With r²SCAN, we obtain for Mg2Rh5SnSi2 (P4/mbm) an energy of formation of -0.75 eV/atom.
With r²SCAN, we obtain for intermetallic TiAgIn (Cmcm, No. 63) an energy of formation of -0.16 eV/atom.
With r²SCAN, we obtain for CaMg4Pd15 (P4/mmm) an energy of formation of -0.47 eV/atom.
With r2SCAN+rVV10, we obtain for C17H14N4S (P21) an energy of formation of 0.03 eV/atom.